Calculated properties

According to TM, Fe$_{2}$CdCaGe$_{4}$O$_{12}$ in C2 (remark: doubtful: it includes the strain energy of another functional's geometry) has an alloy formation enthalpy from the C2/c parent compounds CaFeGe$_{2}$O$_{6}$ and CdFeGe$_{2}$O$_{6}$ of 36.19 meV per atom.